- monoclinic N4Sc3Ti2 [C2/m, no. 12], neutral nitrogen vacancy: r2SCAN with the RPA's correction formation energy of a neutral vacancy of the highest-electronegativity element, including the random phase approximation correction 4.33 eV